DFT results

r2SCAN ΔSCF run on diamond cubic Si in Fd-3m, Sb on Si's site next to a vacancy of Si, charge -1, atom: Sb with 6 Si at 2.82 to 2.83 Å, part of the defect (remark: such values missed their lab check, which had only other elements; the ground state's spin is unsure; one k-point can split like atoms by about 0.3 eV) finished: initial-state contribution to the Sb 3d core-level shift relative to substitutional Sb on the Si site in charge state +1 = -0.72 eV